clean Cu2O(111), surface O atom (bonded to Cu, and to C and Al of the adsorbate; 1.1 Å above the adsorbate-free surface's top heavy atom) beside reacted AlMe2(OiPr) (split into C4H10AlO (on Cu and O) and CH3 (on O)), adsorbed at an areal density of 0.81/nm² / r2SCAN+rVV10 (remark: another termination may be more stable; the surface is metastable, as it has a lower form; includes a rearrangement of the slab; other products may be lower) / bond length O-Cu: 1.87 Å / bond length O-C (to the adsorbate): 1.43 Å / bond length O-Al (to the adsorbate): 1.82 Å